Formula & Symmetry & System & Method & V/N [Å³ per atom] \\
\hline
CaMnRhP2 & I-4m2 & +0.5% uniaxial strain along [100] & HSE06 & 15.1 \\